compound & symmetry & system & theory & average DOS within approximately ±0.4 eV of the Fermi level [states/eV per atom] \\
\hline
tetragonal Zr-Ti-Zn compound Zr$_{5}$TiZn$_{4}$ & P4/mmm & neutral vacancy on the Ti sublattice, 40 atoms/cell & r²SCAN+SOC & 0.783 \\
orthorhombic nickel boride Ni$_{5}$B$_{3}$ & Fmmm & Pt substitutional on Ni (4-fold site), 1/20 substitution & HSE & 0.315 \\